Simulation summary

According to HSE06, the (110) facet of Al2 N3 Y1 (Cmc2_1) (10.0 Å thick film) has a computed smallest direct gap of 2.926 eV.
According to PBE, the (11-20) surface of GaAl3N3P (P3m1) (8.2 Å film) has a surface energy of 0.8 J/m².
According to WC, C5 Hf8 (R-3m) (remark: doubtful: it includes the strain energy of another functional's geometry) has a formation energy of -0.8 eV per atom.
According to MACE-MPA-0 (machine-learned potential), the (11-20) facet of Co1 Pt1 Si4 (R-3m) (5.8 Å thick film) has a surface energy of 1.3 J/m².